Computed values

Q: What does PBEsol on HSE06 geometries give for the Y_Al–v_Al pair in aluminium nitride (charge -2, spin 1/2, about Cs symmetry, nucleus: Al with 4 N at 1.86 to 1.92 Å, 1.86 Å from the atom with the most spin, mean of 2 alike) (remark: the isotropic part lacks core polarization)?
A: The ²⁷Al isotropic hyperfine coupling constant is -21.9 MHz and the ²⁷Al anisotropic hyperfine constant b (A∥ = a + 2b) is 0.80 MHz.